First-principles data

The initial uptake of MoCl5 after the inhibitor pyridine (100 Pa; a full layer wherever it stays) on bare Cu(111) versus amorphous SiO2 with 4.1 OH per nm² (precursor at 10 Pa) was studied in transition-state theory on r²SCAN+rVV10 (no better than guessing on published processes) (remark: this method missed its lab check on sticking probabilities; first steps on ideal surfaces, not a film's selectivity; one patch of a glass that a learned potential made; the slab has a lower form; this approach missed its lab check on selectivity), where its decadic logarithm of the uptake rate ratio r(Cu(111))/r(SiO2) at 250 °C equals 1.0, its decadic logarithm of the uptake rate ratio r(Cu(111))/r(SiO2) at 400 °C equals 1.8 and its decadic logarithm of the uptake rate ratio r(Cu(111))/r(SiO2) at 550 °C equals 2.2.